Computed values

cesium lithium uranium chloride Cs3Li2UCl9 in P-3m1, trigonal by r2SCAN+U => site moments (U) 1.88 μB
nickel plutonium oxide Ni2PuO6 in Pnnm, orthorhombic by r2SCAN+U => site moments (Ni) 1.41 μB, site moments (Pu) 1.51 μB
Co2ZnIn in Pmmm by r²SCAN => site moments (Co) 1.64 μB, site moments (Zn) -0.04 μB
manganese nickel antimonide MnNi6Sb in P-6m2, hexagonal by r²SCAN => site moments (Mn) 3.79 μB
thallium manganese tin telluride Tl3MnSn2Te6 in C2/m, monoclinic by r2SCAN+rVV10 => site moments (Mn) 4.27 μB
niobium telluride NbTe2 in P63/mmc, hexagonal by r2SCAN+rVV10 => site moments (Nb) 0.63 μB
intermetallic Mo2Mn3Fe in P63/mmc, hexagonal by r²SCAN => site moments (Fe) -1.84 μB
C12H16Cl2CuN4O8 in P-1, triclinic by r2SCAN+rVV10 => site moments (Cu) 0.64 μB
intermetallic Pd2PtAu in R-3m, rhombohedral by r²SCAN => site moments (Pd) 0.30 μB, site moments (Pt) 0.40 μB
barium indium uranium bromide BaIn2UBr8 in P2/m, monoclinic by r2SCAN+U => site moments (U) 1.97 μB
barium ruthenium oxide Ba3Ru2O9 in R-3c, rhombohedral by r²SCAN => site moments (Ru) 0.94 μB
intermetallic ZrFe4Ag in F-43m, cubic by r²SCAN => site moments (Zr) -0.66 μB, site moments (Fe) 2.65 μB
gold chromium sulfide AuCr2S4 in Fd-3m, cubic by r²SCAN => site moments (Au) -0.14 μB, site moments (Cr) 2.71 μB, site moments (S) -0.15 μB
Ba2Ni2Rh in R-3m by r2SCAN+rVV10 => site moments (Ba) 0.04 μB, site moments (Ni) 0.03 μB, site moments (Rh) 0.05 μB
intermetallic WFe4Ru in F-43m, cubic by r²SCAN => site moments (W) -0.61 μB, site moments (Fe) 2.55 μB, site moments (Ru) 0.84 μB
SrLa2Co in R-3m by r²SCAN => site moments (Sr) 0.08 μB, site moments (Co) 0.09 μB